## orthorhombic ordered MoS1.5Se0.5 (space group Pmn21, #31), neutral Mo-site vacancy (next to 3 S and 3 Se), 24-atom supercell
rev-vdW-DF2 results
calculated gap between the highest occupied and lowest unoccupied levels: 0.000 eV

## MoReS2Te2 (space group Cm), sheet, 1 layer
r²SCAN+rVV10 results
density of states N(E) averaged over approximately E_F ± 0.2 eV: 0.483 states/eV per atom

## tetragonal NiCoFe2 (space group P4/mmm, #123)
revPBE results
total magnetic moment per atom: 2.04 μB/atom

## niobium disulfide, isolated sheet
WC results
vacuum work function: 6.13 eV

## orthorhombic SnZnCdO4 (space group Pmc21, #26)
LDA (VWN) results
calculated electronic band gap: 0.50 eV

## monoclinic ordered Ge0.4Si0.6 (space group Cm, #8), neutral Ge-site vacancy (next to 1 Ge and 3 Si), 30-atom simulation cell, Si-rich chemical potentials
PBE results
remark: doubtful: it includes the strain energy of another functional's geometry
formation energy E_f: 2.01 eV

## MnAl2O4 spinel (space group Fd-3m), neutral Mn vacancy, 28-atom cell
RPBE results
remark: doubtful: the moment doesn't fit the electron count, so bands are partly filled on this k-mesh
M_tot per cell: 5.164 μB
largest single-site spin moment (m_max): 4.211 μB

## rhombohedral ordered KCl0.6Br0.4 (space group R-3m, #166), (11-20)-oriented surface, d_slab = 9.0 Å
PBEsol results
surface energy σ: 0.25 J/m²

## rhombohedral strontium disilicide (space group R-3m, #166), neutral Si-site vacancy, 36-atom simulation cell, Si-rich chemical potentials
SevenNet-0 (machine-learned potential) results
formation energy E_f: 1.93 eV

## BiSbSeTe2, neutral Se-site vacancy (next to 1 Bi and 2 Sb) in a sheet, 20-atom supercell
SCAN results
calculated widest DOS gap near the Fermi level E_F: 0.510 eV
calculated gap between the highest occupied and lowest unoccupied levels: 0.293 eV

## PdNiGeSi (space group P21/m)
PET-OMat-S (machine-learned potential) results
B_0: 136 GPa

## trigonal ZnHg2S2Se (space group P3m1, #156), (11-20)-oriented surface, d_slab = 6.2 Å
PBE results
surface energy σ: 0.17 J/m²